Computed values

| Formula | Space group | Theory | Spectral width of the hyperbolic regime [eV] | avg. Im ε_inter for λ from 800 to 2500 nm |
|---|---|---|---|---|
| CaAgZn3 | I4mm, #107 | r²SCAN | 0.00 | 37 |
| Sc6Ge2PSe3 | C2/m | r²SCAN | 0.00 | 8.3 |
| Ni5CuGa4 | P4/mmm, #123 | r²SCAN | 0.00 | 20 |
| CaPd2Al3 | Cmcm, #63 | r²SCAN | 0.00 | 33 |
| MgAg2Ga | P4/mmm, #123 | r²SCAN | 0.00 | 32 |
| BaAu2Si2 | P4/nmm, #129 | r²SCAN | 0.00 | 25 |
| Ag3GeS4 | I-42m, #121 | r²SCAN | 0.00 | 6.2 |
| V2CSe | P63/mmc, #194 | r²SCAN | 0.00 | 48 |
| Ca8Rh3Pd2 | Cmmm, #65 | r²SCAN | 0.00 | 30 |
| LuZn3 | Pnma | r²SCAN | 0.00 | 39 |
| V2Mo | I4/mmm | r²SCAN | 0.00 | 42 |
| Ag5GaTe6 | C2/m, #12 | r2SCAN+rVV10 | 0.00 | 41 |
| La2Au3ZnAl4 | P-4m2, #115 | r²SCAN | 0.00 | 29 |
| WRuB4 | P-6m2, #187 | r²SCAN | 0.00 | 27 |
| Sc8Rh | I4/mmm | r²SCAN | 0.00 | 36 |
| VNi9Al2 | P4/mmm, #123 | r²SCAN | 0.00 | 60 |
| La2Pt4Zn3Ge | P-4m2, #115 | r²SCAN | 0.00 | 34 |
| La2PdAu3Zn4 | P-4m2, #115 | r²SCAN | 0.00 | 45 |
| Sr3Tl2Pb | Cmmm | r²SCAN | 0.00 | 36 |
| LaRh5P2 | Immm, #71 | r²SCAN | 0.00 | 36 |
| Pd4SbP | Cmc21 | r²SCAN | 0.00 | 38 |
| PdCuSn4 | I4/mcm, #140 | r²SCAN | 0.00 | 74 |
| ScAl2 | P63/mmc | r²SCAN | 0.00 | 39 |
| Y2Au2Zn3 | C2/m | r²SCAN | 0.00 | 49 |
| La8AgIn2 | Immm, #71 | r²SCAN | 0.00 | 49 |
| Rb3Pb2CeS6 | C2/m, #12 | r2SCAN+rVV10 | 0.39 | 1.7 |
| Sc4Pd2Zn | R-3m | r²SCAN | 0.00 | 40 |
| Y4Pd3Ge | Pmm2, #25 | r²SCAN | 0.00 | 31 |
| Y2Zn6In | P-3m1, #164 | r²SCAN | 0.00 | 47 |
| V4GeSiC2 | P-6m2, #187 | r²SCAN | 0.00 | 36 |
| SrY2Ag3 | P4/mmm | r²SCAN | 0.00 | 24 |
| YMg2ZrAu4 | P4/mmm, #123 | r²SCAN | 0.00 | 28 |